With r2SCAN+rVV10, we obtain for La2TeS in R-3m a tellurium 5p band centre (filled states only, Fermi level at zero) of -3.70 eV, a sulfur 3p occupation number per atom of 4.4 and a sulfur 3p band centre (filled states only, Fermi level at zero) of -4.82 eV.
With r2SCAN meta-GGA, we obtain for Co12Gd2P7 in P-6 a phosphorus 3p band centre (filled states only, Fermi level at zero) of -5.42 eV.